DFT results

* PtNiCu3 [C2]: r²SCAN+rVV10 electronic density of states near the Fermi level (within about 0.4 eV) 0.879 states/eV per atom
* Ti$_{2}$Ir$_{6}$B [P4/mmm], Fe-for-Ir substitution (13-fold site), 1 out of 24: HISS electronic density of states near the Fermi level (within about 0.4 eV) 0.229 states/eV per atom, electron spin polarization in an energy window around E$_{F}$ 1.28 %, total magnetization of the cell 1.65 μB, maximum local spin moment 2.553 μB
* Sc$_{2}$ZrGaN [P4/mmm]: PBEsol electronic density of states near the Fermi level (within about 0.4 eV) 0.502 states/eV per atom
* ZrTaNi$_{4}$ [F$\bar{4}$3m]: r2SCAN electronic density of states near the Fermi level (within about 0.4 eV) 1.143 states/eV per atom
* ordered HfPdCuIn$_{0.5}$Ga$_{0.5}$ [P$\bar{4}$m2], neutral Ga-site vacancy, supercell of 32 atoms: HSEsol electronic density of states near the Fermi level (within about 0.4 eV) 0.313 states/eV per atom
* Ir$_{5}$Sn$_{7}$ [I4mm], Co-for-Ir substitution (9-fold site), 1 out of 15: LDA electronic density of states near the Fermi level (within about 0.4 eV) 0.408 states/eV per atom
* AuTlSb [Pna21], In substituting for Tl (site 2 of 2), 1 in 8: r2SCAN electronic density of states near the Fermi level (within about 0.4 eV) 0.270 states/eV per atom
* Sr$_{2}$MgPt$_{4}$Ga$_{3}$ [P$\bar{4}$m2], neutral Ga-site vacancy (8-fold site), supercell of 40 atoms: r²SCAN+SOC electronic density of states near the Fermi level (within about 0.4 eV) 0.396 states/eV per atom
* RuCoNi$_{2}$Si$_{8}$ [Fmmm]: LDA electronic density of states near the Fermi level (within about 0.4 eV) 0.313 states/eV per atom
* double perovskite Ba$_{2}$NiOsO$_{6}$, N-for-O substitution, 1 out of 24: LDA electronic density of states near the Fermi level (within about 0.4 eV) 0.608 states/eV per atom, electron spin polarization in an energy window around E$_{F}$ 1.50 %, total magnetization of the cell 11.75 μB, maximum local spin moment 1.465 μB
* ordered Sn$_{0.5}$Si$_{2}$Ge$_{1.5}$C [Cm]: LDA electronic density of states near the Fermi level (within about 0.4 eV) 0.144 states/eV per atom
* HfTiInN [P$\bar{3}$m1], neutral Ti on the In site, supercell of 32 atoms: r²SCAN+SOC electronic density of states near the Fermi level (within about 0.4 eV) 0.498 states/eV per atom